Compound  Space group  Method  Average vacancy-set energy [eV]
Sn<sub>3</sub>Sc  No. 63  r2SCAN  0.97